* clean Mo(110) compared with amorphous SiO<sub>2</sub> with an OH density of 4.1 nm⁻², initial uptake of MoOCl4 after the inhibitor butanal (100 Pa; a full layer wherever it stays), precursor at 10 Pa: transition-state theory on r2SCAN+rVV10 (no better than guessing on published processes) (remark: this method missed its lab check on sticking probabilities; first steps on ideal surfaces, not a film's selectivity; one patch of a glass that a learned potential made; the limits are for a further step that takes 1 s or no time; the slab has a lower form; this approach missed its lab check on selectivity; uptake on Mo(110) is rough) lower limit of log10 of the uptake-rate ratio Mo(110)/SiO<sub>2</sub> at 400 °C -2.7, lower limit of log10 of the uptake-rate ratio Mo(110)/SiO<sub>2</sub> at 550 °C -4.0, orders of magnitude by which uptake on Mo(110) is faster than on SiO<sub>2</sub> at 400 °C, upper limit 1.8, orders of magnitude by which uptake on Mo(110) is faster than on SiO<sub>2</sub> at 550 °C, upper limit -2.1